Computed values

| Formula | Symmetry | Case | Method | Atomic volume [A^3/atom] |
|---|---|---|---|---|
| GaAlBN$_{3}$ | #156 | under an applied pressure of 9 GPa | r²SCAN | 9 |
| WMo$_{2}$Si$_{6}$ | #21 | uniaxially strained by +1% along [100] | GGA-PBEsol | 13 |
| Sr$_{2}$TiSnO$_{6}$ | #123 | - | MACE-MPA-0 (machine-learned potential) | 13 |
| ordered W$_{0.5}$Mo$_{0.5}$ | #10 | biaxially strained by +2% in the (001) plane | EAM (force field) | 16 |